Simulation summary

1. amorphous In-Zn oxide (In:Zn = 1:5), Zn atom (neighbours O at 1.98, 1.99 and 2.01 Å; H at 1.66 Å; nearest metal Zn at 2.69 Å; 1.66 Å from the defect) at an O vacancy holding two H (charge +2; as one H on metal and a hydroxyl; the missing O was bonded to 4 Zn; nearest metals Zn at 1.9 Å, Zn at 2.0 Å, Zn at 2.2 Å, Zn at 2.4 Å and Zn at 2.7 Å): HSE06 ΔSCF on r2SCAN geometries (remark: not checked against measurements; a learned potential made the glass; without the cell's charged background, about 0.2 eV higher per unit of positive charge) ΔBE(Zn 2p) relative to the Zn mean in the defect-free film 0.37 eV
2. amorphous oxide of Ga and Zn in the atomic ratio 1:2, Zn atom (with a share of the trapped electrons; neighbours O at 1.86 and 2.18 Å; nearest metal Ga at 2.42 Å; 2.61 Å from the defect) at interstitial H (charge -1; as a hydroxyl; nearest metals Ga at 2.5 Å, Zn at 2.6 Å, Zn at 2.7 Å, Zn at 2.8 Å and Ga at 2.8 Å): LAK ΔSCF on r2SCAN geometries (remark: not checked against measurements; a learned potential made the glass; metals trap two of the electrons, and in HSE06 such forms are almost never as stable as charge +1; without the cell's charged background, about 0.2 eV higher per unit of positive charge) ΔBE(Zn 2p) relative to the Zn mean in the defect-free film 0.55 eV
3. amorphous oxide of Ga and Zn in the atomic ratio 2:1, Zn atom (neighbours O at 1.92, 1.93, 1.94 and 2.05 Å; nearest metal Ga at 2.97 Å), quenched sample no. 8, free of defects: r2SCAN ΔSCF (remark: not checked against measurements; a learned potential made the glass) ΔBE(Zn 2p) relative to the Zn mean in the defect-free film -0.14 eV
4. In-Ga-Zn oxide (amorphous, 1:3:6 metal atomic ratio), Zn atom (with a share of the trapped electrons; neighbours O at 1.99, 2.05 and 2.05 Å; nearest metal Zn at 2.51 Å; 4.37 Å from the defect) at interstitial H (charge -1; as a hydroxyl; nearest metals Zn at 2.5 Å, Ga at 2.5 Å, Zn at 2.5 Å, Ga at 2.7 Å and Zn at 3.0 Å): HSE06 ΔSCF on r2SCAN geometries (remark: not checked against measurements; a learned potential made the glass; metals trap two of the electrons, and in HSE06 such forms are almost never as stable as charge +1; includes a lasting rearrangement of the glass; without the cell's charged background, about 0.2 eV higher per unit of positive charge) ΔBE(Zn 2p) relative to the Zn mean in the defect-free film -0.02 eV
5. amorphous oxide of Ga and Zn in the atomic ratio 1:5, Zn atom (neighbours O at 1.96, 1.97, 2.00 and 2.07 Å; nearest metal Zn at 2.67 Å; 2.36 Å from the defect) at interstitial H (charge +1; as a hydroxyl; nearest metals Zn at 2.4 Å, Zn at 2.4 Å, Zn at 2.5 Å, Zn at 2.5 Å and Zn at 2.7 Å): LAK ΔSCF on r2SCAN geometries (remark: not checked against measurements; a learned potential made the glass; without the cell's charged background, about 0.2 eV higher per unit of positive charge) ΔBE(Zn 2p) relative to the Zn mean in the defect-free film 0.08 eV
6. amorphous oxide of In and Zn in the atomic ratio 1:2, Zn atom (neighbours O at 1.91, 1.95, 1.96 and 2.07 Å; nearest metal Zn at 2.78 Å), quenched sample no. 4, free of defects: LAK ΔSCF on r2SCAN geometries (remark: not checked against measurements; a learned potential made the glass) ΔBE(Zn 2p) relative to the Zn mean in the defect-free film -0.09 eV